First-principles data

Formula, Theory, Remark, Result
tin substituting for tungsten next to one hydrogen adatom in free-standing monolayer 2H-WS2, r2SCAN+rVV10, the same atoms are lower as another defect; not checked against measurements, "formation energy when neutral (from α-Sn, H2 gas and bcc W) 5.52 eV"
cesium adatom on a free-standing trigonal-prismatic (2H) WSe2 monolayer, HSE, depends on the cell's size; not checked against measurements, "E_f(q = 0), μ_Cs = μ(bcc Cs) -0.43 eV"
F_S defect in freestanding single-layer 2H-MoS2 at −2% biaxial strain, rev-vdW-DF2, not checked against measurements, neutral formation energy from F2 gas and α-S -0.51 eV
free-standing 1T-HfS2 ML with CO in place of one S atom, rev-vdW-DF2, "the same atoms are lower as another defect; a lower bound, as the guest's own compounds aren't counted; not checked against measurements", "neutral formation energy, Hf-rich, with C from graphite and O from O2 gas -1.10 eV; neutral formation energy, S-rich, with C from graphite and O from O2 gas 1.25 eV"
Ag substituting for Mo in free-standing monolayer 2H-MoSe2, HSE, "a lower bound, as the guest's own compounds aren't counted; not checked against measurements", "formation energy of the neutral defect under Mo-rich conditions, with μ_Ag referenced to fcc Ag 5.99 eV; formation energy of the neutral defect under Se-rich conditions, with μ_Ag referenced to fcc Ag 3.69 eV"
In replacing one P atom in isolated phosphorene, rev-vdW-DF2, not checked against measurements, formation energy when neutral (from solid In and black P) 0.84 eV; neutral formation energy with μ_P from the monolayer itself and the rest from the elements 0.94 eV
Mn on Pt's site in free-standing monolayer 1T-PtSe2, r2SCAN+rVV10, "a lower bound, as the guest's own compounds aren't counted; not checked against measurements", "formation energy E_f of the neutral defect in the Pt-rich limit, relative to alpha-Mn -0.69 eV; formation energy E_f of the neutral defect in the Se-rich limit, relative to alpha-Mn -1.75 eV"
Nb on Sn's site in free-standing monolayer 1T-SnS2, rev-vdW-DF2, not checked against measurements, neutral defect formation energy referenced to bcc Nb and α-Sn -1.17 eV
OH on S's site in free-standing monolayer SnS (puckered), rev-vdW-DF2, "a lower bound, as the guest's own compounds aren't counted; not checked against measurements", "neutral formation energy, Sn-rich, with O from O2 gas and H from H2 gas -1.59 eV; neutral formation energy, S-rich, with O from O2 gas and H from H2 gas -0.76 eV"